DFT results

Within DFT (r2SCAN), melt-quenched amorphous Ge5As31Sb7Se57 (at.%) (remark: a learned potential made the glass) is found to have a static dielectric constant of 12.6.
Within DFT (r2SCAN), melt-quenched amorphous Al0.8Si0.12Zr0.08O0.817N0.522 (remark: a learned potential made the glass) is found to have a static dielectric constant of 10.4.
melt-quenched amorphous (Ta2O5)0.493(HfO2)0.418(SiO2)0.09 was studied in DFT (r2SCAN) (remark: a learned potential made the glass), where its static dielectric constant equals 15.5.
Within DFT (r2SCAN), melt-quenched amorphous (ZrO2)0.883(Lu2O3)0.117 (remark: a learned potential made the glass) is found to have a static dielectric constant of 21.5.